Compound & System & Theory & IP [eV] \\
\hline
HfSe2 & 2D slab & HSE06 & 6.0 \\